Simulation summary

Formula	Symmetry	Functional	Remark	E_form [eV/atom]	measured
TaTiSi	P4/nmm	LDA	-	-0.5	-
CsClF2	P63/mmc, #194	r²SCAN	-	-1.8	-
ordered Mg0.2Zn0.8Se0.8Te0.2	Imm2, #44	r²SCAN	-	-0.9	-
RuCo2Ni	Cm, #8	OFR2	doubtful: it includes the strain energy of another functional's geometry	0.1	-
CuTePSe	R3m, #160	PBEsol+D3(BJ)	doubtful: it includes the strain energy of another functional's geometry	0.2	-
HfSn2S2Se4	P3m1, #156	r2SCAN+D3(BJ)	-	-0.9	-
Hf4InC2Sb	P-6m2, #187	MACE-MPA-0 (machine-learned potential)	-	-0.8	-
scandia (Sc2O3)	Pbca, #61	SevenNet-0 (machine-learned potential)	-	-3.6	Sc2O3 (Ia-3): formation enthalpy -3.9565 eV/atom (298 K)
FePbTeO6	P-31m, #162	mBEEF	doubtful: it includes the strain energy of another functional's geometry	-1.2	-
WCo4Cu	F-43m, #216	PBEsol	-	0.1	-
SbAl7P2As6	Pm, #6	HSE06	-	-0.5	-
Ag6SbPSe6	R3, #146	MS2	doubtful: it includes the strain energy of another functional's geometry	0.0	-
ordered RuSi0.75Ge0.25	R3, #146	rSCAN	doubtful: it includes the strain energy of another functional's geometry	-0.5	-
Re3Si2Te6	P-31c, #163	PET-OMat-S (machine-learned potential)	-	0.3	-
YZr2Co4Zn	R-3m, #166	PBEsol	-	-0.2	-
ordered In0.5Ga0.5S0.5Se0.5	P3m1, #156	rev-vdW-DF2	-	-0.5	-
ZnLuAlSeTe3	P1, #1	MACE-MPA-0 (machine-learned potential)	-	-0.7	-
SbAl4PAs4	Imm2	SCAN	doubtful: it includes the strain energy of another functional's geometry	-0.4	-
Pr2ZnSi	P4/mmm, #123	SevenNet-0 (machine-learned potential)	-	-0.4	-
PtSbS	P213	r²SCAN	-	-0.5	-
HfPtS3Te	P3m1, #156	HSE06	doubtful: it includes the strain energy of another functional's geometry	-1.0	-
Mo2RhNi	Pmmn	MACE-MPA-0 (machine-learned potential)	-	-0.1	-
TiCuB	P-3m1, #164	LAK	doubtful: it includes the strain energy of another functional's geometry	-0.4	-
Re3WTe2S2Se4	Pm, #6	r2SCAN+rVV10	-	-0.2	-